Computed values

compound & case & theory & result \\
\hline
protonolysis reaction TaH$_{2}$F$_{3}$(g) + H$_{2}$(g) → TaH$_{3}$F$_{2}$(g) + HF(g) & - & ωB97X-D3(BJ) & r(Ta–H) for the bond formed in the first product 1.73 Å; Mayer's bond order for the new tantalum-hydrogen bond in the first-listed product 0.96; Hirshfeld charge of Ta in the first product 0.73 e; r_H–F (new bond in product 2) 0.93 Å; Mayer bond index for the H-F bond formed in the second product 0.97 \\
transition state of the gas-phase protolysis TaH3Cp2 + HBr → TaH2Cp2Br + H2 & singlet reaction channel & ωB97X-D3(BJ) & Ta···H separation in the bond undergoing cleavage 2.57 Å; MBO(Ta–H) for the breaking bond 0.15; H···Br separation in the bond undergoing cleavage 2.46 Å; MBO(H–Br) for the breaking bond 0.00; Ta-Br distance (forming bond) 3.29 Å; MBO of the forming Ta–Br bond 0.47 \\
transition state of the gas-phase insertion TaH3Cp2 + SiH2 → TaH2(SiH3)Cp2 & singlet reaction channel & ωB97X-D3(BJ) & Ta···H separation in the bond undergoing cleavage 1.88 Å; MBO(Ta–H) for the breaking bond 0.46; Ta-Si distance (forming bond) 2.96 Å; MBO of the forming Ta–Si bond 0.59; Si-H distance (forming bond) 1.66 Å; MBO of the forming Si–H bond 0.48 \\
product complex of the gas-phase protolysis TaH2Cp2Cl + HCl → TaHCp2Cl2 + H2 & multiplicity = 1 & ωB97X-D3(BJ) & length of the Ta–H bond that is cleaved in the reaction 4.57 Å; Ta-H MBO (bond broken on reaction) 0.00; length of the H–Cl bond that is cleaved in the reaction 3.10 Å; H-Cl MBO (bond broken on reaction) 0.00; Ta–Cl separation for the bond created by the reaction 2.46 Å; Mayer bond index of the Ta-Cl bond that the reaction creates 0.96 \\